Simulation summary

Compound; Symmetry; System; Method; Theoretical energy band gap [eV]
Ti6Ga2As; P-62m; (10-10) surface, 18.1 Å film; AM05; 0.0